Simulation summary

crystal, symmetry, system, method, result
CsEuTe₂, "P6₃/mmc, hexagonal", -1.2% uniaxial strain along [0001], PBEsol+SOC, "density of states within about 0.2 eV of the Fermi level 1.378 states/eV per atom; largest spin moment on one atom 6.317 μB; largest orbital moment on one atom, in size 0.619 μB"
Co₃Pt₂Ni, "P3m1, trigonal", on the lattice of Ru3Pt2Ni, DFT-LDA, density of states within about 0.2 eV of the Fermi level 1.195 states/eV per atom; spin polarisation near the Fermi level -67.85 %; largest spin moment on one atom 1.912 μB